Relaxed structures from a DFT study of interstitial Al at the Si core of the basal 30° Shockley partial in SiC (P63mc)

They can include metastable forms and reference structures, such as a clean host or a free molecule. Learned potentials proposed many of the starting structures, and made any amorphous part.

The defect in the perfect supercell (AlC448Si448, net moment 1 μB), relaxed in r2SCAN:
897
Lattice="18.6574 -20.1532 -1.5388 18.6574 20.1532 1.5388 0 0 12.3107" pbc="T T T"
Si 17.753 -17.606 0.016
C 17.763 -15.72 0.002
Si 15.984 -15.104 0
Si 21.323 -15.098 0
C 15.988 -13.218 0
C 21.323 -13.212 -0.001
Si 14.211 -12.592 0
Si 19.545 -12.583 0
Si 24.879 -12.587 0
C 14.213 -10.698 0
C 19.546 -10.692 0
C 24.878 -10.694 0
Si 10.661 -10.08 0
Si 15.99 -10.072 0
Si 21.323 -10.069 0
Si 26.655 -10.074 0
C 10.662 -8.191 0
C 15.991 -8.185 0
C 21.323 -8.183 0
C 26.654 -8.187 0
Si 7.112 -7.571 0
Si 12.439 -7.558 0
Si 17.768 -7.554 0
Si 23.1 -7.554 0
Si 28.43 -7.558 0
C 7.117 -5.678 0
C 12.44 -5.664 -0.001
C 17.769 -5.661 -0.001
C 23.1 -5.661 -0.001
C 28.43 -5.663 0
Si 5.343 -5.07 0
Si 10.664 -5.042 0
Si 15.992 -5.038 -0.001
Si 21.323 -5.037 -0.001
Si 26.653 -5.039 0
Si 31.981 -5.043 0
C 5.351 -3.178 -0.002
C 10.664 -3.153 0
C 15.993 -3.151 0
C 21.323 -3.15 0
C 26.652 -3.151 0
C 31.98 -3.152 0.001
Si 3.559 -2.639 -0.014
Si 8.888 -2.524 0
Si 14.217 -2.521 0
Si 19.546 -2.52 0
Si 24.875 -2.52 0
Si 30.202 -2.521 0.001
Si 1.794 -1.139 0.032
C 8.886 -0.627 0.001
C 14.217 -0.627 0
C 19.547 -0.626 0
C 24.875 -0.626 0.001
C 30.201 -0.626 0.002
C 35.464 -0.638 -0.007
Si 10.664 -0.002 0.001
Si 15.993 -0.003 0
Si 21.323 -0.003 0
Si 26.651 -0.002 0.001
Si 31.973 0.001 0.001
Si 37.118 0.122 0.023
C 18.661 -18.246 1.539
Si 20.432 -17.58 1.549
C 15.099 -15.735 1.539
C 20.425 -15.699 1.549
Si 18.651 -15.092 1.543
C 13.324 -13.226 1.539
C 18.653 -13.21 1.539
C 23.991 -13.213 1.541
Si 16.876 -12.585 1.539
Si 22.213 -12.584 1.539
C 11.549 -10.702 1.539
C 16.879 -10.694 1.539
C 22.212 -10.692 1.539
Si 13.325 -10.076 1.539
Si 18.656 -10.07 1.539
Si 23.99 -10.071 1.539
C 7.999 -8.197 1.54
C 13.327 -8.188 1.539
C 18.657 -8.184 1.539
C 23.988 -8.184 1.539
C 29.318 -8.19 1.539
Si 9.775 -7.562 1.539
Si 15.103 -7.556 1.539
Si 20.434 -7.553 1.538
Si 25.765 -7.556 1.539
C 9.776 -5.667 1.539
C 15.104 -5.662 1.538
C 20.434 -5.66 1.538
C 25.765 -5.662 1.539
C 31.094 -5.665 1.539
Si 8 -5.047 1.54
Si 13.328 -5.04 1.538
Si 18.657 -5.038 1.538
Si 23.988 -5.038 1.538
Si 29.317 -5.041 1.539
C 8 -3.155 1.539
C 13.329 -3.152 1.538
C 18.658 -3.15 1.538
C 23.988 -3.15 1.539
C 29.316 -3.152 1.54
Si 6.223 -2.531 1.542
Si 11.553 -2.521 1.539
Si 16.881 -2.52 1.539
Si 22.211 -2.52 1.539
Si 27.539 -2.52 1.54
Si 32.861 -2.522 1.544
C 0.822 -0.633 1.506
C 6.21 -0.629 1.539
C 11.553 -0.627 1.538
C 16.882 -0.626 1.539
C 22.211 -0.626 1.539
C 27.539 -0.626 1.54
C 32.857 -0.625 1.546
Si 7.999 -0.002 1.538
Si 13.329 -0.003 1.538
Si 18.658 -0.003 1.539
Si 23.988 -0.003 1.539
Si 29.315 -0.002 1.541
C 7.997 1.888 1.538
C 13.328 1.885 1.538
C 18.658 1.884 1.539
C 23.987 1.885 1.539
C 29.316 1.887 1.54
C 34.641 1.894 1.542
C 2.669 2.047 1.544
Si 9.777 2.517 1.539
Si 15.105 2.515 1.538
Si 20.434 2.514 1.539
Si 25.764 2.515 1.539
Si 31.092 2.519 1.541
Si 4.456 2.569 1.544
C 9.774 4.413 1.538
C 15.103 4.409 1.538
C 20.434 4.408 1.538
C 25.764 4.409 1.539
C 31.093 4.413 1.539
C 4.456 4.452 1.537
Si 7.999 5.041 1.539
Si 13.327 5.034 1.538
Si 18.657 5.03 1.538
Si 23.987 5.031 1.539
Si 29.316 5.036 1.539
C 7.997 6.93 1.538
C 13.326 6.922 1.538
C 18.657 6.918 1.539
C 23.988 6.919 1.539
C 29.318 6.924 1.539
Si 16.88 7.549 1.539
Si 22.211 7.547 1.539
Si 11.55 7.555 1.538
Si 27.541 7.553 1.539
C 11.549 9.45 1.539
C 16.879 9.442 1.539
C 22.212 9.44 1.539
C 27.542 9.447 1.539
Si 13.326 10.071 1.539
Si 18.656 10.061 1.539
Si 23.99 10.061 1.539
C 18.655 11.949 1.539
C 23.993 11.947 1.539
C 13.325 11.96 1.539
Si 15.102 12.586 1.539
Si 20.434 12.573 1.539
C 15.101 14.483 1.539
C 20.433 14.469 1.538
Si 18.636 15.058 1.536
C 18.592 16.929 1.536
Si 16.849 17.604 1.537
Si 18.642 -20.125 1.554
Si 34.621 0.005 1.555
Al 2.787 0.164 1.734
Si 17.767 -17.624 3.081
C 17.764 -15.731 3.077
Si 15.987 -15.109 3.078
Si 21.324 -15.095 3.081
C 15.99 -13.221 3.078
C 21.325 -13.211 3.08
Si 14.212 -12.593 3.078
Si 19.546 -12.584 3.078
Si 24.88 -12.587 3.078
C 14.214 -10.699 3.078
C 19.546 -10.692 3.078
C 24.878 -10.695 3.078
Si 10.661 -10.08 3.078
Si 15.991 -10.073 3.078
Si 21.324 -10.07 3.078
Si 26.655 -10.074 3.078
C 10.663 -8.192 3.078
C 15.992 -8.186 3.078
C 21.323 -8.183 3.077
C 26.654 -8.187 3.077
Si 7.111 -7.567 3.078
Si 12.439 -7.559 3.078
Si 17.768 -7.554 3.077
Si 23.1 -7.554 3.077
Si 28.43 -7.558 3.078
C 7.114 -5.674 3.079
C 12.44 -5.664 3.077
C 17.769 -5.661 3.077
C 23.099 -5.661 3.077
C 28.429 -5.664 3.078
Si 5.339 -5.054 3.079
Si 10.664 -5.042 3.078
Si 15.993 -5.038 3.077
Si 21.323 -5.037 3.077
Si 26.652 -5.039 3.078
Si 31.98 -5.043 3.079
C 5.35 -3.168 3.084
C 10.665 -3.153 3.078
C 15.993 -3.151 3.077
C 21.323 -3.15 3.077
C 26.652 -3.151 3.078
C 31.978 -3.153 3.082
Si 3.576 -2.545 3.11
Si 8.889 -2.523 3.078
Si 14.217 -2.52 3.077
Si 19.546 -2.52 3.077
Si 24.875 -2.52 3.078
Si 30.201 -2.521 3.08
C 8.887 -0.627 3.077
C 14.217 -0.626 3.077
C 19.546 -0.626 3.078
C 24.875 -0.626 3.078
C 30.201 -0.626 3.081
C 35.539 -0.627 3.077
Si 5.356 -0.008 3.11
Si 10.665 -0.002 3.076
Si 15.994 -0.003 3.077
Si 21.323 -0.003 3.078
Si 26.651 -0.002 3.079
Si 31.972 0 3.085
C 5.334 1.891 3.078
C 10.664 1.886 3.077
C 15.993 1.885 3.077
C 21.322 1.884 3.078
C 26.651 1.885 3.079
C 31.979 1.888 3.081
Si 7.111 2.522 3.079
Si 12.441 2.517 3.077
Si 17.769 2.515 3.077
Si 23.099 2.515 3.078
Si 28.427 2.517 3.079
Si 33.751 2.526 3.082
C 7.11 4.418 3.077
C 12.439 4.411 3.077
C 17.768 4.408 3.077
C 23.099 4.408 3.078
C 28.429 4.411 3.078
Si 10.663 5.037 3.077
Si 15.992 5.032 3.077
Si 21.322 5.03 3.078
Si 26.652 5.033 3.078
Si 31.979 5.039 3.078
Si 5.338 5.055 3.079
C 10.662 6.925 3.077
C 15.991 6.92 3.077
C 21.322 6.918 3.078
C 26.653 6.921 3.078
Si 19.546 7.547 3.078
Si 24.877 7.549 3.078
Si 8.886 7.559 3.077
Si 14.215 7.552 3.077
Si 30.205 7.557 3.078
C 14.213 9.446 3.078
C 19.546 9.44 3.078
C 24.878 9.442 3.079
C 8.885 9.453 3.078
Si 10.662 10.075 3.078
Si 15.99 10.065 3.078
Si 21.324 10.061 3.079
Si 26.655 10.068 3.079
C 21.324 11.948 3.079
C 15.988 11.953 3.079
Si 12.438 12.592 3.078
Si 17.765 12.572 3.082
Si 23.106 12.573 3.078
C 17.761 14.464 3.086
C 23.111 14.464 3.078
Si 15.987 15.102 3.08
Si 21.332 15.066 3.093
C 21.352 16.942 3.128
C 15.978 16.997 3.085
Si 19.531 17.515 3.075
C 3.631 -0.681 3.201
Si 18.655 -20.151 4.617
C 18.659 -18.262 4.615
Si 20.435 -17.624 4.61
C 15.099 -15.737 4.615
C 20.433 -15.73 4.614
Si 18.655 -15.106 4.614
C 13.325 -13.226 4.617
C 18.657 -13.219 4.615
C 23.99 -13.221 4.615
Si 16.879 -12.589 4.616
Si 22.215 -12.583 4.616
C 11.55 -10.703 4.617
C 16.88 -10.696 4.616
C 22.213 -10.692 4.617
Si 13.326 -10.076 4.617
Si 18.657 -10.071 4.616
Si 23.99 -10.071 4.616
C 7.998 -8.195 4.618
C 13.327 -8.189 4.616
C 18.657 -8.184 4.616
C 23.988 -8.184 4.616
C 29.318 -8.19 4.617
Si 9.775 -7.562 4.617
Si 15.104 -7.556 4.616
Si 20.434 -7.553 4.616
Si 25.765 -7.555 4.616
C 9.777 -5.667 4.617
C 15.104 -5.662 4.616
C 20.434 -5.66 4.616
C 25.764 -5.662 4.616
C 31.093 -5.666 4.617
Si 8.001 -5.045 4.617
Si 13.328 -5.04 4.616
Si 18.657 -5.038 4.616
Si 23.988 -5.038 4.616
Si 29.316 -5.041 4.617
C 8.007 -3.157 4.619
C 13.33 -3.152 4.616
C 18.658 -3.15 4.616
C 23.987 -3.15 4.616
C 29.315 -3.152 4.618
Si 6.235 -2.524 4.62
Si 11.554 -2.521 4.616
Si 16.881 -2.52 4.616
Si 22.211 -2.52 4.616
Si 27.539 -2.52 4.618
Si 32.869 -2.522 4.619
C 0.898 -0.628 4.608
C 6.254 -0.627 4.634
C 11.554 -0.626 4.615
C 16.882 -0.626 4.616
C 22.211 -0.626 4.617
C 27.539 -0.626 4.619
C 32.872 -0.625 4.618
Si 2.687 -0.007 4.642
Si 8.017 -0.001 4.625
Si 13.331 -0.003 4.616
Si 18.658 -0.003 4.616
Si 23.987 -0.003 4.617
Si 29.315 -0.001 4.62
Si 34.647 0.001 4.622
C 2.668 1.892 4.614
C 8.003 1.889 4.617
C 13.329 1.886 4.616
C 18.658 1.884 4.616
C 23.987 1.885 4.617
C 29.315 1.887 4.619
C 34.648 1.89 4.617
Si 4.447 2.524 4.616
Si 9.779 2.519 4.616
Si 15.105 2.515 4.616
Si 20.434 2.514 4.617
Si 25.763 2.515 4.617
Si 31.091 2.518 4.619
C 4.441 4.422 4.613
C 9.775 4.414 4.616
C 15.104 4.409 4.616
C 20.434 4.408 4.616
C 25.764 4.41 4.617
C 31.092 4.413 4.617
Si 7.999 5.04 4.616
Si 13.328 5.034 4.616
Si 18.657 5.03 4.616
Si 23.987 5.031 4.617
Si 29.316 5.036 4.617
C 7.998 6.929 4.616
C 13.327 6.923 4.616
C 18.657 6.918 4.617
C 23.988 6.919 4.617
C 29.318 6.924 4.617
Si 16.88 7.549 4.617
Si 22.211 7.547 4.617
Si 11.55 7.555 4.616
Si 27.541 7.553 4.617
C 11.549 9.45 4.616
C 16.879 9.442 4.617
C 22.212 9.441 4.617
C 27.543 9.447 4.618
Si 13.326 10.071 4.617
Si 18.656 10.06 4.618
Si 23.99 10.064 4.618
C 18.655 11.946 4.62
C 13.325 11.96 4.617
C 23.991 11.952 4.619
Si 15.101 12.587 4.617
Si 20.432 12.572 4.621
C 15.099 14.483 4.619
C 20.428 14.463 4.625
Si 18.651 15.083 4.625
C 18.645 16.975 4.632
Si 16.874 17.625 4.62
Si 17.764 -17.626 6.147
Si 21.324 -15.101 6.148
C 17.765 -15.732 6.151
Si 15.987 -15.109 6.152
C 15.99 -13.222 6.155
C 21.324 -13.215 6.153
Si 14.212 -12.593 6.155
Si 19.546 -12.586 6.153
Si 24.879 -12.59 6.153
C 14.215 -10.7 6.155
C 19.546 -10.694 6.155
C 24.878 -10.696 6.154
Si 10.661 -10.08 6.156
Si 15.991 -10.073 6.155
Si 21.324 -10.069 6.155
Si 26.655 -10.075 6.155
C 10.663 -8.191 6.155
C 15.992 -8.186 6.155
C 21.323 -8.183 6.155
C 26.653 -8.187 6.155
Si 7.109 -7.564 6.155
Si 12.439 -7.559 6.155
Si 17.768 -7.554 6.155
Si 23.1 -7.554 6.155
Si 28.43 -7.559 6.155
C 7.109 -5.668 6.155
C 12.441 -5.665 6.155
C 17.769 -5.661 6.155
C 23.099 -5.66 6.155
C 28.428 -5.664 6.155
Si 5.333 -5.046 6.154
Si 10.665 -5.042 6.155
Si 15.993 -5.038 6.155
Si 21.322 -5.037 6.155
Si 26.652 -5.039 6.155
Si 31.981 -5.043 6.156
C 5.335 -3.154 6.156
C 10.669 -3.154 6.156
C 15.993 -3.151 6.155
C 21.323 -3.15 6.155
C 26.651 -3.151 6.156
C 31.981 -3.152 6.157
Si 3.556 -2.527 6.156
Si 8.896 -2.522 6.156
Si 14.217 -2.52 6.155
Si 19.546 -2.52 6.155
Si 24.875 -2.52 6.155
Si 30.204 -2.521 6.156
C 3.562 -0.628 6.173
C 8.903 -0.627 6.159
C 14.217 -0.626 6.155
C 19.546 -0.626 6.155
C 24.875 -0.626 6.156
C 30.206 -0.626 6.157
C 35.54 -0.628 6.157
Si 5.343 0 6.158
Si 10.673 -0.001 6.157
Si 15.994 -0.003 6.155
Si 21.322 -0.003 6.156
Si 26.65 -0.002 6.156
Si 31.982 0 6.157
C 5.336 1.889 6.154
C 10.668 1.887 6.155
C 15.993 1.885 6.155
C 21.322 1.884 6.155
C 26.651 1.886 6.156
C 31.981 1.888 6.157
Si 7.113 2.521 6.154
Si 12.442 2.518 6.155
Si 17.769 2.514 6.155
Si 23.099 2.515 6.156
Si 28.426 2.518 6.156
Si 33.755 2.522 6.156
C 7.109 4.416 6.154
C 12.44 4.412 6.154
C 17.769 4.408 6.155
C 23.099 4.408 6.155
C 28.428 4.412 6.155
Si 5.333 5.044 6.152
Si 10.664 5.037 6.154
Si 15.992 5.032 6.155
Si 21.322 5.03 6.155
Si 26.651 5.033 6.155
Si 31.979 5.039 6.155
C 10.662 6.925 6.155
C 15.991 6.92 6.155
C 21.323 6.918 6.155
C 26.653 6.921 6.156
Si 19.546 7.547 6.156
Si 8.887 7.559 6.154
Si 14.215 7.552 6.155
Si 24.876 7.55 6.156
Si 30.205 7.556 6.156
C 14.214 9.447 6.155
C 19.547 9.44 6.156
C 24.878 9.444 6.157
C 8.885 9.453 6.155
Si 10.662 10.075 6.155
Si 15.991 10.067 6.156
Si 21.324 10.062 6.157
Si 26.654 10.07 6.156
C 21.324 11.95 6.157
C 15.989 11.956 6.156
Si 12.437 12.592 6.156
Si 17.767 12.579 6.158
Si 23.101 12.583 6.156
C 17.763 14.474 6.162
C 23.1 14.48 6.155
Si 15.988 15.105 6.157
Si 21.321 15.097 6.159
C 15.988 16.997 6.158
C 21.32 16.983 6.168
Si 19.55 17.622 6.157
Si 18.641 -20.119 7.674
C 18.657 -18.246 7.693
Si 20.426 -17.598 7.675
C 15.099 -15.734 7.691
C 20.43 -15.717 7.686
Si 18.652 -15.098 7.687
C 13.324 -13.226 7.694
C 18.656 -13.215 7.692
C 23.99 -13.218 7.691
Si 16.877 -12.587 7.693
Si 22.214 -12.584 7.691
C 11.55 -10.702 7.694
C 16.88 -10.695 7.694
C 22.213 -10.692 7.693
Si 13.326 -10.076 7.694
Si 18.657 -10.071 7.693
Si 23.99 -10.071 7.693
C 7.998 -8.194 7.694
C 13.327 -8.189 7.694
C 18.657 -8.184 7.694
C 23.988 -8.184 7.693
C 29.318 -8.19 7.694
Si 9.775 -7.561 7.694
Si 15.104 -7.556 7.694
Si 20.434 -7.553 7.694
Si 25.765 -7.556 7.694
C 9.776 -5.667 7.693
C 15.105 -5.662 7.694
C 20.434 -5.66 7.694
C 25.764 -5.662 7.694
C 31.092 -5.666 7.693
Si 8 -5.044 7.693
Si 13.329 -5.04 7.694
Si 18.657 -5.038 7.694
Si 23.988 -5.038 7.694
Si 29.316 -5.041 7.694
C 8.005 -3.155 7.692
C 13.33 -3.152 7.694
C 18.658 -3.15 7.694
C 23.987 -3.15 7.694
C 29.315 -3.152 7.694
Si 6.232 -2.524 7.69
Si 11.555 -2.521 7.694
Si 16.881 -2.52 7.694
Si 22.211 -2.52 7.694
Si 27.539 -2.52 7.694
Si 32.87 -2.522 7.695
C 0.895 -0.626 7.708
C 6.239 -0.627 7.692
C 11.556 -0.626 7.696
C 16.881 -0.626 7.694
C 22.211 -0.626 7.694
C 27.539 -0.626 7.694
C 32.875 -0.625 7.698
Si 2.672 0.006 7.674
Si 8.013 -0.001 7.692
Si 13.332 -0.003 7.695
Si 18.658 -0.003 7.694
Si 23.987 -0.003 7.695
Si 29.314 -0.001 7.694
Si 34.652 0.001 7.694
C 2.667 1.895 7.692
C 8.003 1.888 7.692
C 13.33 1.886 7.694
C 18.658 1.884 7.694
C 23.987 1.885 7.695
C 29.315 1.887 7.694
C 34.647 1.89 7.695
Si 4.45 2.526 7.689
Si 9.78 2.518 7.693
Si 15.106 2.515 7.694
Si 20.434 2.514 7.694
Si 25.763 2.515 7.695
Si 31.091 2.519 7.694
C 4.442 4.42 7.692
C 9.775 4.413 7.692
C 15.104 4.409 7.694
C 20.434 4.408 7.694
C 25.764 4.409 7.694
C 31.092 4.413 7.693
Si 7.999 5.04 7.691
Si 13.328 5.034 7.693
Si 18.657 5.03 7.694
Si 23.987 5.031 7.694
Si 29.315 5.036 7.694
C 7.998 6.929 7.693
C 13.327 6.923 7.694
C 18.657 6.918 7.694
C 23.988 6.919 7.694
C 29.317 6.924 7.694
Si 16.88 7.549 7.694
Si 22.212 7.547 7.694
Si 11.551 7.556 7.694
Si 27.541 7.553 7.694
C 11.55 9.45 7.694
C 16.88 9.443 7.694
C 22.213 9.441 7.694
C 27.543 9.447 7.695
Si 13.326 10.072 7.694
Si 18.657 10.063 7.695
Si 23.989 10.067 7.694
C 13.325 11.96 7.694
C 18.657 11.95 7.695
C 23.99 11.956 7.694
Si 15.101 12.588 7.694
Si 20.433 12.58 7.694
C 15.099 14.485 7.695
C 20.431 14.474 7.695
Si 18.656 15.103 7.695
C 18.657 16.998 7.697
Si 16.879 17.628 7.696
Si 17.754 -17.603 9.218
C 17.761 -15.72 9.226
Si 15.982 -15.104 9.23
Si 21.322 -15.093 9.226
C 15.988 -13.218 9.232
C 21.324 -13.211 9.23
Si 14.211 -12.591 9.233
Si 19.545 -12.584 9.231
Si 24.88 -12.586 9.23
C 14.214 -10.698 9.233
C 19.546 -10.692 9.232
C 24.878 -10.694 9.231
Si 10.661 -10.08 9.233
Si 15.99 -10.072 9.233
Si 21.323 -10.069 9.232
Si 26.655 -10.074 9.232
C 10.662 -8.191 9.233
C 15.992 -8.185 9.233
C 21.323 -8.183 9.232
C 26.654 -8.187 9.233
Si 7.11 -7.566 9.232
Si 12.439 -7.558 9.233
Si 17.768 -7.554 9.232
Si 23.1 -7.554 9.232
Si 28.43 -7.558 9.233
C 7.112 -5.67 9.231
C 12.44 -5.664 9.232
C 17.769 -5.661 9.232
C 23.099 -5.661 9.232
C 28.429 -5.664 9.233
Si 5.336 -5.051 9.232
Si 10.664 -5.042 9.232
Si 15.993 -5.038 9.232
Si 21.323 -5.037 9.232
Si 26.652 -5.039 9.233
Si 31.98 -5.044 9.231
C 5.344 -3.156 9.228
C 10.666 -3.153 9.233
C 15.993 -3.151 9.233
C 21.323 -3.15 9.233
C 26.652 -3.151 9.233
C 31.977 -3.154 9.23
Si 3.568 -2.551 9.211
Si 8.89 -2.523 9.233
Si 14.217 -2.52 9.233
Si 19.546 -2.52 9.233
Si 24.875 -2.52 9.233
Si 30.201 -2.521 9.231
C 3.584 -0.639 9.18
C 8.889 -0.627 9.235
C 14.218 -0.626 9.234
C 19.546 -0.626 9.233
C 24.875 -0.626 9.233
C 30.2 -0.626 9.231
C 35.545 -0.627 9.245
Si 5.361 0.006 9.221
Si 10.667 -0.002 9.234
Si 15.994 -0.003 9.233
Si 21.323 -0.003 9.233
Si 26.651 -0.002 9.233
Si 31.971 0.001 9.229
C 5.338 1.894 9.229
C 10.665 1.887 9.232
C 15.993 1.885 9.233
C 21.322 1.884 9.233
C 26.651 1.885 9.234
C 31.979 1.888 9.232
Si 7.117 2.525 9.229
Si 12.441 2.517 9.232
Si 17.769 2.514 9.233
Si 23.099 2.515 9.233
Si 28.427 2.517 9.233
Si 33.75 2.526 9.229
C 7.109 4.418 9.231
C 12.439 4.411 9.232
C 17.769 4.408 9.233
C 23.099 4.408 9.233
C 28.428 4.412 9.233
Si 5.335 5.049 9.228
Si 10.663 5.037 9.231
Si 15.992 5.032 9.232
Si 21.322 5.03 9.233
Si 26.652 5.033 9.233
Si 31.978 5.04 9.232
C 10.662 6.925 9.232
C 15.991 6.92 9.232
C 21.323 6.917 9.233
C 26.653 6.921 9.233
Si 19.546 7.547 9.232
Si 8.887 7.559 9.232
Si 14.215 7.552 9.233
Si 24.877 7.55 9.233
Si 30.205 7.557 9.233
C 14.214 9.447 9.233
C 19.547 9.44 9.233
C 24.878 9.444 9.232
C 8.885 9.453 9.232
Si 10.662 10.075 9.233
Si 15.991 10.067 9.233
Si 21.325 10.061 9.232
Si 26.654 10.07 9.233
C 21.325 11.949 9.231
C 15.99 11.956 9.233
Si 12.437 12.592 9.233
Si 17.767 12.58 9.231
Si 23.101 12.584 9.233
C 17.764 14.476 9.229
C 23.1 14.481 9.233
Si 15.988 15.106 9.232
Si 21.321 15.097 9.23
C 15.99 16.999 9.234
C 21.322 16.991 9.226
Si 19.548 17.622 9.236
Si 2.791 0.121 10.626
C 18.641 -18.21 10.772
Si 20.434 -17.589 10.776
C 15.1 -15.733 10.77
C 20.426 -15.707 10.759
Si 18.65 -15.094 10.768
C 13.324 -13.225 10.772
C 18.653 -13.212 10.771
C 23.991 -13.211 10.768
Si 16.876 -12.585 10.772
Si 22.213 -12.583 10.77
C 11.549 -10.702 10.772
C 16.879 -10.694 10.772
C 22.212 -10.691 10.771
Si 13.325 -10.076 10.772
Si 18.656 -10.07 10.772
Si 23.99 -10.071 10.771
C 7.999 -8.197 10.771
C 13.327 -8.188 10.772
C 18.657 -8.184 10.771
C 23.988 -8.184 10.771
C 29.318 -8.19 10.772
Si 9.775 -7.562 10.771
Si 15.103 -7.556 10.771
Si 20.434 -7.553 10.771
Si 25.765 -7.556 10.771
C 9.776 -5.667 10.771
C 15.104 -5.662 10.771
C 20.434 -5.66 10.771
C 25.765 -5.662 10.772
C 31.094 -5.665 10.772
Si 8.001 -5.046 10.771
Si 13.328 -5.04 10.771
Si 18.657 -5.038 10.771
Si 23.988 -5.038 10.771
Si 29.317 -5.041 10.772
C 8.001 -3.155 10.771
C 13.329 -3.152 10.772
C 18.658 -3.15 10.772
C 23.988 -3.15 10.772
C 29.316 -3.152 10.772
Si 6.227 -2.528 10.77
Si 11.553 -2.521 10.772
Si 16.882 -2.52 10.772
Si 22.211 -2.52 10.772
Si 27.539 -2.52 10.772
Si 32.86 -2.523 10.767
C 0.901 -0.598 10.794
C 6.22 -0.627 10.775
C 11.553 -0.626 10.773
C 16.882 -0.626 10.772
C 22.211 -0.626 10.772
C 27.539 -0.626 10.773
C 32.854 -0.626 10.766
Si 8.005 -0.001 10.774
Si 13.329 -0.003 10.772
Si 18.658 -0.003 10.772
Si 23.987 -0.003 10.772
Si 29.315 -0.002 10.772
Si 34.614 0.005 10.756
C 2.673 1.943 10.758
C 7.999 1.889 10.771
C 13.328 1.885 10.771
C 18.658 1.884 10.772
C 23.987 1.885 10.772
C 29.316 1.887 10.773
C 34.642 1.894 10.77
Si 4.467 2.547 10.767
Si 9.778 2.518 10.771
Si 15.105 2.515 10.771
Si 20.434 2.514 10.772
Si 25.764 2.515 10.772
Si 31.091 2.518 10.772
C 4.445 4.434 10.769
C 9.774 4.413 10.77
C 15.103 4.409 10.771
C 20.434 4.408 10.772
C 25.764 4.409 10.772
C 31.093 4.413 10.771
Si 8 5.042 10.769
Si 13.327 5.034 10.771
Si 18.657 5.03 10.771
Si 23.987 5.031 10.772
Si 29.316 5.036 10.772
C 7.998 6.93 10.77
C 13.326 6.922 10.771
C 18.657 6.918 10.771
C 23.988 6.919 10.772
C 29.318 6.924 10.772
Si 16.879 7.548 10.771
Si 22.211 7.547 10.772
Si 11.55 7.555 10.771
Si 27.541 7.553 10.772
C 11.549 9.45 10.772
C 16.879 9.442 10.772
C 22.213 9.441 10.772
C 27.543 9.447 10.772
Si 13.326 10.071 10.772
Si 18.656 10.059 10.771
Si 23.99 10.064 10.771
C 18.655 11.944 10.769
C 13.325 11.96 10.772
C 23.991 11.952 10.77
Si 15.101 12.587 10.771
Si 20.431 12.57 10.767
C 15.098 14.483 10.769
C 20.427 14.459 10.761
Si 18.652 15.086 10.765
C 18.653 16.982 10.767
Si 16.879 17.623 10.774
C 3.559 -0.634 12.24
Si 5.351 0.027 12.309
C 5.33 1.907 12.313
C 10.663 1.886 12.31
C 15.993 1.885 12.31
C 21.323 1.884 12.311
C 26.652 1.885 12.311
C 31.979 1.888 12.312
Si 7.115 2.528 12.311
Si 12.44 2.517 12.31
Si 17.769 2.514 12.31
Si 23.099 2.515 12.311
Si 28.427 2.517 12.312
Si 33.75 2.527 12.312
C 7.111 4.421 12.308
C 12.438 4.411 12.31
C 17.768 4.408 12.31
C 23.099 4.408 12.311
C 28.429 4.411 12.311
Si 10.663 5.036 12.31
Si 15.992 5.032 12.31
Si 21.322 5.03 12.31
Si 26.652 5.033 12.311
Si 31.979 5.04 12.31
Si 5.339 5.06 12.309
C 10.662 6.925 12.31
C 15.991 6.919 12.31
C 21.323 6.918 12.31
C 26.653 6.921 12.311
Si 19.546 7.547 12.31
Si 24.877 7.549 12.31
Si 8.886 7.56 12.31
Si 14.214 7.552 12.31
Si 30.205 7.557 12.311
C 14.213 9.446 12.311
C 19.546 9.44 12.311
C 24.878 9.442 12.31
C 8.885 9.454 12.31
Si 10.662 10.075 12.31
Si 15.99 10.065 12.311
Si 21.324 10.061 12.31
Si 26.655 10.068 12.31
C 21.324 11.948 12.309
C 15.988 11.952 12.31
Si 12.437 12.592 12.311
Si 17.765 12.572 12.306
Si 23.106 12.572 12.31
C 17.76 14.461 12.3
C 23.111 14.463 12.31
Si 15.986 15.1 12.307
Si 21.331 15.056 12.292
C 21.353 16.925 12.255
C 15.977 16.994 12.303
Si 19.555 17.527 12.326
